Calculated properties

orthorhombic TiIrO$_4$ [Cmmm, No. 65]
functional: PBEsol+U
N(E) within ~0.4 eV of E$_F$: 0.363 states/eV per atom